First-principles data

Task: estimate the HISS result for interstitial H near the interface of SiO2 on the polar faces of Al0.25Ga0.75N (interface 1, a-SiO2 on the metal face of Al0.25Ga0.75N(0001), 1.5 Å into the SiO2, charge +1: bonded to 1 N, charge -1: bonded to 1 Al) (remark: one site in one model; a metastable level in HSE06; the H stays a proton, with its electrons on the stack's own atoms; its depth differs with its charge; the same calculation in HSE06 missed its lab check).
Answer: trap energy ET − EV for the +1/0 transition, with respect to the Al0.25Ga0.75N valence band 4.06 eV